Computed values

| Formula | Space group | System | Theory | Remark | Result |
|---|---|---|---|---|---|
| Ta4SnC2Se | No. 187 | -1.5% uniaxial strain along [1-100] | PBEsol | - | mean atomic volume 14.8 Å^3/atom |
| Li3NbO4 | I-42m | - | DD-r2SCANH | - | theoretical direct gap Eg,dir 8.674 eV |
| Ba2IrPtIn4 | No. 38 | +2% uniaxial strain along [010] | r2SCAN | doubtful | unit-cell parameter c 11.60 Å; minimum distance from Ba to its nearest neighbors 3.109 Å |
| Cr2GaC MAX phase | - | +2% uniaxial strain along [0001] | r2SCAN | - | average lateral strain -0.563 % |
| NiGeO3 | No. 155 | R32 order with 75% unlike pairs | PBEsol | - | magnetization M 0.40 Bohr magnetons per atom |
| ordered VMn2Ge0.5Si0.5 | No. 123 | - | PET-OMat-S (machine-learned potential) | - | elastic constant C44 85.84 GPa; Poisson's ratio (Hill) 0.287; aggregate compressional wave velocity VP 6.543 km s⁻¹; polycrystalline transverse sound velocity 3.573 km s⁻¹; θD from the mean sound velocity 521.0 K |
| Fe2Pt3Ni7 | No. 12 | - | HSE06 | - | N(E) within ~0.4 eV of EF 0.215 states/eV per atom; near-EF spin polarization -22.02 %; largest on-site spin moment 3.602 μB |
| NbMo4PtAl2 | No. 6 | - | HSE06 | - | theoretical electronic band gap 0.00 eV |
| LaCu4Sn2 | No. 140 | - | vdW-DF3-opt1 | - | N(E) within ~0.4 eV of EF 0.288 states/eV per atom |
| In2Ga5P7 | No. 160 | - | GFN1-xTB (tight binding) | - | mean atomic volume 23.3 Å^3/atom |
| LaLuSbBi | R3m | - | MACE-MPA-0 (machine-learned potential) | - | G_VRH 29.77 GPa; VRH Young's modulus 75.10 GPa; elastic constant C11 90.77 GPa; elastic constant C12 30.76 GPa; elastic constant C13 37.82 GPa; elastic constant C33 77.75 GPa |
| Ta2GaGe | P63/mmc | - | optB88-vdW | - | mean atomic volume 18.3 Å^3/atom |
| HfZrV6Ge4 | Amm2 | +2.4% biaxial strain in the (001) plane | HSE06 | - | E(ε) − E(0) 17.12 meV/atom; average in-plane stress (tensile positive) 7.281 GPa |
| ordered Al0.25Ga0.75Te0.75Se0.25 | No. 8 | - | r2SCAN+D3(BJ) | - | harmonic mean of the directional hole effective masses 0.297 m_e |
| Mg2In3MnS8 | No. 166 | at 1 GPa | r2SCAN | - | N(E) within ~0.4 eV of EF 0.144 states/eV per atom; near-EF spin polarization 99.73 %; largest on-site spin moment 3.961 μB |
| Mn2Au3 | I4/mmm | - | optB88-vdW | - | N(E) within ~0.2 eV of EF 0.454 states/eV per atom; near-EF spin polarization -32.64 %; largest on-site spin moment 3.906 μB |